{"formula": "(100) La4GaSb surface", "sg": "C2/c", "case": "4.1 Å film", "xc": "HISS", "work function Φ [eV]": 2.82}
{"formula": "Pd2Al", "sg": "Pnma", "case": "Mo at the Pd position (Mo_Pd) (site 2 of 2), 12.5% Mo", "xc": "PBEsol", "density of electronic states g(E) within roughly 0.4 eV on either side of the Fermi level [states/eV per atom]": 0.554}
{"formula": "awaruite (Ni3Fe)", "expt.": "ordered moment 2.97 μB (Cu3Au type, for Fe, ordered, neutron diffraction)", "xc": "HSE06", "density of electronic states g(E) within roughly 0.4 eV on either side of the Fermi level [states/eV per atom]": 0.257, "spin polarization near EF [%]": -16.20, "maximum local spin moment [μ_B]": 3.529}
{"formula": "MgLaCu2Al", "sg": "I-4m2", "xc": "r2SCAN", "formation energy per atom [eV per atom]": -0.25}
{"formula": "CuSbSe", "sg": "P213", "case": "Sn at the Sb position (Sn_Sb), 1 in 8", "xc": "r2SCAN", "density of electronic states g(E) within roughly 0.4 eV on either side of the Fermi level [states/eV per atom]": 0.403}
{"formula": "B27-TiB", "case": "Ga at the B position (Ga_B), 25% Ga", "xc": "optB86b-vdW", "density of electronic states g(E) within roughly 0.4 eV on either side of the Fermi level [states/eV per atom]": 0.606}
{"formula": "(100) SrCuZn3 surface", "sg": "Cmcm", "case": "12.0 Å film", "xc": "PBEsol", "density of electronic states g(E) within roughly 0.2 eV on either side of the Fermi level [states/eV per atom]": 0.653}
{"formula": "Pb4CdSTe4", "sg": "C2/m", "case": "neutral missing Pb atom (v_Pb) (next to 6 Te), 30-atom cell", "xc": "r2SCAN", "remark": "doubtful: the moment doesn't fit the electron count, so bands are partly filled on this k-mesh", "net spin magnetisation per cell [μ_B]": 1.371, "maximum local spin moment [μ_B]": 0.107}
{"formula": "TaMoSi2C4", "sg": "P3m1", "case": "(11-20) surface, 6.3 Å film", "xc": "PET-OMat-S (machine-learned potential)", "γ_surf [J/m2]": 1.91}
{"formula": "Sc2CoAl3", "sg": "P63/mmc", "xc": "MACE-MPA-0 (machine-learned potential)", "bulk modulus K [GPa]": 109}
{"formula": "Ag2HgSnSSe3", "sg": "Cm", "case": "Au substituting for Hg, 1 in 4", "xc": "r2SCAN", "substitution energy [eV]": 1.04}
{"formula": "MgLa2Rh3Ge4", "sg": "P-4m2", "case": "neutral Rh antisite on the Ge site (Rh_Ge) (site 1 of 3), 30-atom cell, from the pure elements", "xc": "HSE06", "remark": "doubtful: it includes the strain energy of another functional's geometry", "energy of formation [eV]": 1.42}
{"formula": "CeNiB4", "sg": "I4/mmm", "xc": "HSE06", "remark": "doubtful: it includes the strain energy of another functional's geometry", "formation energy per atom [eV per atom]": -0.63}
{"formula": "(101) Fe5Pt4Pd surface", "sg": "P4/mmm", "case": "10.6 Å film", "xc": "r2SCAN", "nearest-neighbor distance averaged over all atoms [Å]": 2.567, "z_max − z_min of the slab's atomic positions [Å]": 10.17, "shortest interatomic distance d_min [Å]": 2.404}
{"formula": "(100) BaMgO2 surface", "sg": "P4/nmm", "case": "9.8 Å film", "xc": "PBEsol+D3", "IP [eV]": 4.08}
{"formula": "(100) AgCuS surface", "sg": "Pnma", "case": "11.9 Å film", "xc": "r2SCAN", "γ_surf [J/m2]": 0.68}
{"formula": "V3Se4", "sg": "C2/m", "xc": "HSEsol", "remark": "not the ground state", "density of electronic states g(E) within roughly 0.2 eV on either side of the Fermi level [states/eV per atom]": 0.139, "spin polarization near EF [%]": 20.04, "maximum local spin moment [μ_B]": 2.093}
{"formula": "Ni3GeSi", "case": "(11-20) film, about 8 Å thick (on the ordered crystal's own axes), with V for the outermost Ge", "xc": "PBEsol", "nearest-neighbor distance averaged over all atoms [Å]": 2.296, "thickness d from the bottommost to the topmost atom [Å]": 6.082, "nearest-neighbor distance between a substituted site and the rest of the film [Å]": 2.380}
{"formula": "CdZn3S4", "sg": "P-4m2", "case": "As substituting for S (next to 2 Cd and 2 Zn), 12.5% As", "xc": "PBEsol", "remark": "doubtful", "net spin magnetisation per cell [μ_B]": 0.337, "maximum local spin moment [μ_B]": 0.097}
{"formula": "FeCo7", "sg": "Fm-3m", "case": "neutral missing Fe atom (v_Fe), 32-atom cell, Fe-rich", "xc": "TM", "remark": "doubtful: it includes the strain energy of another functional's geometry", "energy of formation [eV]": 2.49}
{"formula": "LiF2H", "sg": "R-3m", "case": "(10-10) surface, 5.2 Å film", "xc": "GW (G0W0 from PBE)", "remark": "doubtful", "calculated band-gap energy [eV]": 11.31}
{"formula": "ordered CaMg1.5Zn0.5", "sg": "R-3m", "case": "neutral interstitial O (O_i), 24-atom cell", "xc": "PBEsol", "density of electronic states g(E) within roughly 0.4 eV on either side of the Fermi level [states/eV per atom]": 0.587}
{"formula": "(001) NaCdAs surface", "sg": "Pnma", "case": "16.0 Å film", "xc": "HSE06", "conduction band minimum below the vacuum level [eV]": 3.04}
{"formula": "D024 TiPd3", "case": "Bi at the Ti position (Bi_Ti) (site 2 of 2), 1 in 12", "xc": "HSE06", "substitution energy [eV]": 1.72}
{"formula": "(10-10) Sc3Cu3SiGe2 surface", "sg": "P-62m", "case": "22.2 Å film", "xc": "HSE06", "calculated band-gap energy [eV]": 0.00}
{"formula": "CaPtGeSi2", "sg": "I4mm", "xc": "PBEsol", "C33 [GPa]": 175.8, "C44 [GPa]": 44.66, "νH": 0.331, "longitudinal wave velocity of the polycrystalline aggregate [km s⁻¹]": 4.861, "transverse sound velocity vt of the polycrystalline aggregate [km s⁻¹]": 2.442, "Debye temperature from elastic constants [K]": 310.5}
{"formula": "chalcopyrite ZnSiSb2", "xc": "HSE06", "remark": "doubtful: it includes the strain energy of another functional's geometry", "formation energy per atom [eV per atom]": -0.04}
{"formula": "Ta5Si3", "sg": "Fmmm", "case": "Ni substituting for Si (9-fold site), 1 in 12", "xc": "MACE-MPA-0 (machine-learned potential)", "substitution energy [eV]": 1.06}
{"formula": "Ca2SnO4", "sg": "Pbam", "expt.": "band gap 5.05 eV", "xc": "B1WC", "calculated widest DOS gap near the Fermi level EF [eV]": 4.331, "calculated HOMO-LUMO gap [eV]": 4.331}
{"formula": "Cs3K2NaAs2", "sg": "C2/m", "xc": "PBEsol", "cell volume per atom [A^3/atom]": 45.4}
{"formula": "BaCu2Si", "sg": "R-3m", "case": "neutral Si antisite on the Cu site (Si_Cu), 32-atom cell", "xc": "r2SCAN", "density of electronic states g(E) within roughly 0.4 eV on either side of the Fermi level [states/eV per atom]": 0.379}
{"formula": "Al4N3P", "sg": "Pm", "case": "O substituting for N (site 2 of 3), 1 in 12", "xc": "SevenNet-0 (machine-learned potential)", "substitution energy [eV]": -1.85}